Calculated properties

| crystal | symmetry | theory | V/N [A^3/atom] |
|---|---|---|---|
| K6Mg2O5 | C2/m | r2SCAN | 20.2 |
| AuIr<sub>2</sub>Mg<sub>3</sub>Y<sub>3</sub> | P-62m, No. 189 | r2SCAN | 21.1 |